Simulation summary

crystal & theory & remark & E$_{ad}$ (negative = bound) [eV] & formation energy w.r.t. Al(s) + CH$_{4}$(g) + NH$_{3}$(g) + HF(g) + H$_{2}$(g) [eV] \\
\hline
Al(N(CH$_{3}$)$_{2}$)F$_{2}$/RuAl(100) (Al-terminated) & r2SCAN+rVV10//rev-vdW-DF2 & the same calculation in rev-vdW-DF2 missed its lab check & -3.24 & -4.03 \\